## half-monolayer (2×1) phase of O in triply coordinated sites on Mo(110), surface Mo atom (bonded to H, O and 10 Mo, and to Si of the adsorbate; 1.0 Å below the adsorbate-free surface's top heavy atom; one of 2 alike) beside intact adsorbed Si2H6, coverage 0.89 × 10¹⁴ cm⁻²
r2SCAN+rVV10 results
remark: partly dissociated, with a bond stretched by over 18%
bond length Mo-H: 1.88 Å
bond length Mo-O: 2.15 Å
shortest bond length Mo-Mo: 2.65 Å
longest bond length Mo-Mo: 3.24 Å
bond length Mo-Si (to the adsorbate): 2.59 Å

## AlN (wurtzite, P6_3mc), stress-free, lowest unconstrained path found for polarization reversal in 48 formula units
DFT (LDA) results
remark: not checked against measurements
switching barrier: 96.0 meV per formula unit

## cation-anion co-doped m-Hf0.5Zr0.5O2 (P21/c), Nb on 6.25% of cation sites, N on 3.12% of anion sites, stress-free, Hf15Zr15Nb2O62N2 SQS supercell, one configuration
DFT-r2SCAN results
remark: not checked against measurements
mean optical permittivity: 4.90

## gas-phase dissociative ionization e⁻ + Si(iPr)Cl2 → Si(iPr)Cl⁺ + Cl + 2 e⁻
CCSD(T)//ωB97X-D3(BJ) results
remark: not checked against measurements
thermochemical threshold energy at 0 K: 11.61 eV

## β-silicon carbide, Ti at an interstitial site (Ti(i))
DFT-r2SCAN results
remark: this charge state isn't settled
distance from the Ti atom to its nearest neighbour, C (charge +2): 1.93 Å
distance from the Ti atom to its nearest neighbour, C (charge +1): 1.91 Å
distance from the Ti atom to its nearest neighbour, C (charge 0): 1.91 Å

## F-doped Σ3 (112)[1-10] symmetric tilt grain boundary of fcc Rh, solute coverage 1.41 atoms/nm²
RPBE results
remark: the same calculation in r2SCAN missed its lab check
segregation energy from its most stable site in bulk Rh (negative if bound) (most stable site): -0.96 eV

## amorphous InGaZnO4 (a-InGaZnO4), Zn atom (bonded to 4 O; 3.62 Å from the defect) at interstitial H (charge -1; as a hydroxyl; nearest metals Ga at 2.2 Å, Zn at 2.3 Å, Ga at 2.7 Å, Ga at 2.7 Å and In at 3.0 Å)
LAK on r2SCAN geometries results
remark: such values missed their lab check; a learned potential made the glass; metals trap two of the electrons, and in HSE06 such forms are almost never as stable as charge +1
quadrupole coupling C_Q of ⁶⁷Zn: 16.3 MHz

## aqueous Hf-O scission with H2O2 as the etching species (no O-O cleavage, Hf(OH)3-OHf(OH)3 cluster for HfO2), 3 additional explicit water molecules, 1 M etchant, pathway in which the metal first binds the incoming group
r2SCAN-D4/SMD//B3LYP-D4 results
remark: this method missed its lab check; includes the metal's uptake of water; the metal may hold too few waters; forms with a further bridge, which can be much lower, were left out
Gibbs energy of the reactant complex relative to the separated reactants (25 °C): -60.5 kJ/mol
Gibbs energy of the first transition state relative to the separated reactants (Hf-O forms, 25 °C): -43.7 kJ/mol
Gibbs energy of the first intermediate relative to the separated reactants (with the bond whole and a new group other than water on the metal, 25 °C): -76.0 kJ/mol
Gibbs energy of the second transition state relative to the separated reactants (H transfer, 25 °C): -78.6 kJ/mol
Gibbs energy of the second intermediate relative to the separated reactants (with the bond whole and a new group other than water on the metal, 25 °C): -89.7 kJ/mol
Gibbs energy of the third transition state relative to the separated reactants (Hf-O forms and 2 H transfers, 25 °C): -77.2 kJ/mol

## Zn-doped Σ5 (310)[001] symmetric tilt grain boundary in fcc Cu, substitutional (Cu replaced), solute loading 2.47 atoms per nm²
r2SCAN + Landauer transport results
remark: this method missed its lab check on pure metals' clean boundaries; may not be converged
specific resistance added to the clean boundary's: -0.024 fΩ m²
specific resistance: 0.128 fΩ m²
mean electron reflection probability: 12.8 %
Landauer conductance per area: 0.9978 ×10¹⁵ S/m²

## NH2OH-induced Ti-O bond rupture in the Ti(OH)3-OTi(OH)3 cluster model of TiO2 in aqueous media with the reagent's O as the donor atom, microsolvated by 3 additional H2O, c(etchant) = 1 mol/L, direct path without an adduct
ωB97M-V/C-PCM//B3LYP-D4 results
remark: this method missed its lab check; the change with temperature is unreliable; rough, as its top isn't a saddle; a lower path may exist; the metal has fewer neighbors than in many solids, so may react far more easily than its film; the metal may hold too few waters; ωB97M-V's barriers on metals are below measured ones; forms with a further bridge, which can be much lower, were left out
log10 of the Eyring rate per bond in s⁻¹ (80 °C, 1 mol/L of etchant): 4.4

## hydroxylated monoclinic ZrO2 (-111) surface with a bridging OH density of 4.5 nm⁻², reaction aniline → NHPh* + H* (by N-H scission), 1.33 nm² surface unit cell
rev-vdW-DF2//r2SCAN+rVV10 results
remark: not checked against measurements
reaction energy (from the separated reactants to the adsorbed products): -0.61 eV

## H-covered diamond(111), reaction H(g) + H* → H2(g) (abstraction by a radical) at a surface C atom, 0.88 nm² cell
r2SCAN+rVV10 results
Bader charge of the reacting C atom at the transition state: -0.09 e

## ZrO2:Be (Pca2₁, 9.38% cation-site substitution, 4.69% of O sites vacant for charge balance), stress-free, Zr29Be3O61 SQS supercell, one configuration
DFT-PBEsol results
remark: not checked against measurements; a more distorted form of the stress-free polar phase is lower
calculated band gap (counting any defect levels): 3.7 eV

## neutral Al atom interacting with a neutral Sb atom in vacuum, b = 0 trajectory on the lowest electronic state found, as a function of relative translational energy
scalar-relativistic LDA results
remark: not checked against measurements; the basis may hold a barely bound electron too tightly
distance of closest approach (at 3000 eV): 0.364 Å

## gaseous Ir(C5Me5)⁻, quartet, anion of: (pentamethylcyclopentadienyl)iridium
PBE0-D3(BJ)//ωB97X-D3(BJ) results
electronic energy of the doublet relative to the quartet: 0.54 eV

## O_i defect in amorphous In-Ga-Zn oxide, cation ratio In:Ga:Zn = 1:3:2, at a site where it rests at charge 0 as a peroxide ion, with O bonded to Ga at 1.96 Å, Zn at 2.13 Å, and O bonded to Ga at 1.94 Å, Ga at 2.19 Å, Fermi level at the conduction band minimum, against ½O2
DFT-r2SCAN results
remark: a learned potential made the glass; not checked against measurements, and a related check on crystals missed; a single hole may be bound too weakly; one site in one model
formation energy (charge -1): -0.30 eV

## the second transition state in the aqueous cleavage of the Al-N bond of Al(OH)2(H2O)-NHAl(OH)2(H2O) (a cluster model of AlN) by Cl⁻, 3 further explicit waters, etchant at 1 mol/L, a path on which the metal first binds the new group; at this point: Al-N breaks
ωB97M-V/SMD//B3LYP-D4 results
Al-N Wiberg bond order (bond to the leaving group): 0.12
intrinsic atomic orbital charge on the central Al: 1.34 e
intrinsic atomic orbital charge on the leaving N: -1.07 e

## gaseous ScCl2(NEtMe), name: dichloro(ethylmethylamido)scandium
binary-encounter-Bethe (BEB) theory on Hartree-Fock orbitals with an ωB97M-V threshold results
remark: not checked against measurements; Hartree-Fock's electronic state may differ from DFT's
electron-impact ionization rate coefficient (Maxwellian electrons, kT = 2 eV): 4.3e-16 m³/s
electron-impact ionization rate coefficient (Maxwellian electrons, kT = 3 eV): 3.6e-15 m³/s
electron-impact ionization rate coefficient (Maxwellian electrons, kT = 5 eV): 2.4e-14 m³/s
electron-impact ionization rate coefficient (Maxwellian electrons, kT = 10 eV): 1.3e-13 m³/s

## amorphous Si3N4 surface with 4.3 NH2 nm⁻² and 4.3 NH nm⁻², reaction N-H* + SiPh(OMe)3 → N-SiPh(OMe)2* + MeOH (SiPh(OMe)3 = trimethoxy(phenyl)silane), 1.16 nm² surface unit cell
HSE06-D3(BJ)//r2SCAN+rVV10 results
remark: not checked against measurements; its edge-sharing tetrahedra may be unusually reactive; one patch of a glass that a learned potential made; the slab has a lower form
reaction energy (from the separated reactants to the adsorbed products): -0.81 eV
reaction energy (from the separated reactants to the separated products): -0.62 eV
desorption energy of the gaseous product: 0.19 eV

## neutral Na atom interacting with a neutral I atom in vacuum, lowest-lying state found, classical elastic scattering, repulsive part of the interaction, vs. relative kinetic energy
scalar-relativistic ωB97M-V results
remark: not checked against measurements
momentum-transfer cross section (at 100 eV): 3.73 Å²
momentum-transfer cross section (at 300 eV): 2.23 Å²
momentum-transfer cross section (at 1000 eV): 1.11 Å²
momentum-transfer cross section (at 3000 eV): 0.521 Å²

## anatase TiO2 supercell of 8 formula units with 1 La and 1 P substituting for Ti, lowest in energy of the arrangements tried, cell shape and volume relaxed, space group P1, parent anatase cell axes with a ≤ b
DFT (LDA) results
remark: not checked against measurements; the anatase cell is probably only metastable; the anatase cell is partly reconstructed; includes local shifts around the defects
mean polar displacement of Ti along a: 0.084 Å
mean polar displacement of Ti along b: 0.070 Å
mean polar displacement of Ti along c: 0.048 Å
ionic polarization from formal charges: 63.2 μC/cm²

## gaseous GeCl3(StBu), name: (tert-butanethiolato)trichlorogermane
binary-encounter-Bethe (BEB) theory on Hartree-Fock orbitals with an ωB97M-V threshold results
remark: not checked against measurements
total electron-impact ionization cross section at 70 eV: 25.0 Å²
total electron-impact ionization cross section at 100 eV: 24.1 Å²
total electron-impact ionization cross section at 200 eV: 18.8 Å²
total electron-impact ionization cross section at 500 eV: 10.8 Å²
total electron-impact ionization cross section at 1000 eV: 6.50 Å²

## GaN with Si3N4 films on its polar faces, N atom (bonded to 1 H at 1.03 Å, 2 Si at 1.84 to 2.10 Å and 1 Ga at 2.03 Å; 3.4 Å from the defect's centre; 1.4 Å into the amorphous Si3N4 from the interface at the Ga face (0001) of GaN) at a Ga dangling bond (backed by three N) (charge -1; 0.5 Å into the GaN from the interface at the Ga face (0001) of GaN) in a stack
HSE06 ΔSCF results
remark: atoms' shifts narrowly missed their lab check; one small model of the interface; the defect has rebonded away from its first site; includes this model's interface dipole
core-level N 1s binding-energy shift (relative to the mean line inside the GaN without the defect): 0.56 eV

## the gas-phase dissociative electron attachment e⁻ + WO2(NMe2) → WO2⁻ + NMe2
r2SCAN-D4//ωB97X-D3(BJ) results
remark: not checked against measurements
thermochemical threshold energy at 0 K: 2.16 eV

## reaction Ni(acac)2* → Ni(CH3C(O)CC(CH3)O)(acac)* + H* on Al/Ni-terminated NiAl(110) precovered with 1.2 acac per nm², 1.64 nm² cell, acac: acetylacetonate
harmonic transition-state theory on optB88-vdW//rev-vdW-DF2 results
remark: the same calculation in rev-vdW-DF2 missed its lab check on clean surfaces' barriers; any barrier to entering the layer is left out; may be too fast, as any rise to the separated fragments isn't counted
log10 of the reaction probability per collision from the gas (300 °C, if the layer doesn't block it): -3.1

## *CCN → *CN + *C on δ-Ni2Si(100) (Ni-terminated, cell axes b < a < c)
optB88-vdW//rev-vdW-DF2 results
remark: not checked against measurements
reaction energy (each species adsorbed separately): -0.15 eV

## Hf0.5Zr0.5O2:Mg (Pca2₁, 3.12% cation-site substitution, 1.56% of O sites vacant for charge balance), -3% biaxial strain relative to the polar phase's (111) plane, lowest-energy orientation for this phase, one Zr16Hf15MgO63 SQS cell
r2SCAN+rVV10 results
mean Bader charge of Mg: 1.76 e
mean Bader charge of Hf: 2.72 e
mean Bader charge of Zr: 2.68 e
mean Bader charge of O: -1.36 e

## CH2CHCHO/Ru(0001)
detailed balance with unit sticking on RPBE//rev-vdW-DF2 results
remark: the same calculation in rev-vdW-DF2 missed its lab check on binding energies
log10 of the desorption rate constant in s⁻¹ (200 °C): 7.2
log10 of the desorption rate constant in s⁻¹ (300 °C): 9.1
log10 of the desorption rate constant in s⁻¹ (400 °C): 10.4

## amorphous In-Ga-Zn-O (In:Ga:Zn = 2:1:1), O atom (bonded to 2 In and 2 Zn; 3.64 Å from the defect) at interstitial H (charge -1; as a hydroxyl; nearest metals Zn at 2.5 Å, Ga at 2.8 Å, In at 2.8 Å, In at 3.0 Å and In at 3.0 Å)
HSE06 on r2SCAN geometries results
remark: such values missed their lab check; a learned potential made the glass; it may ionize in a larger cell; metals trap two of the electrons, and in HSE06 such forms are almost never as stable as charge +1
quadrupole coupling C_Q of ¹⁷O: -1.74 MHz

## (100)-oriented Si0.5Ge0.5 in the 2×1 dimer reconstruction with one chemisorbed H at every dimer atom, C atom (in C5H13AlO; bonded to 3 H and Al; one of 2 alike) of reacted AlMe2(OiPr) (inserted into a surface Ge-Si bond), coverage 0.82 × 10¹⁴ cm⁻²
HSE06 ΔSCF on r2SCAN+rVV10 geometries results
remark: not checked against measurements; one random arrangement of the alloy; other products may be lower
core-level C 1s binding-energy shift (relative to C bonded to 3 H and Al in gaseous AlMe2(OiPr)): -1.61 eV

## polar orthorhombic (Pca21) HfO2 with Zr on 50% of the cation sites, with the dopants filling adjacent cation planes in turn, normal to the polar phase's a axis, stress-free, Hf16Zr16O64 cell
DFT (LDA) results
lattice constant a: 5.198 Å
lattice constant b: 4.996 Å
lattice constant c: 5.013 Å

## wurtzite Zn0.67Mg0.33O with Al on 12.5% of the cation sites and compensating vacancies on 6.25% of the cation sites, stress-free, one quasi-random Zn23Mg16Al6O48 cell
r2SCAN+rVV10 results
effective coordination number of Zn: 3.9
mean bond length of Zn: 1.967 Å
effective coordination number of Mg: 4.0
mean bond length of Mg: 1.960 Å
effective coordination number of Al: 3.9
mean bond length of Al: 1.780 Å